First-principles data

[MS2] triclinic Ga4Al2PSb3As2 (space group P1) (remark: doubtful: it includes the strain energy of another functional's geometry): ΔH_mix relative to Ga4Al2PAs5 (R3) and Ga4Al2PSb5 (R3) = 17.15 meV per atom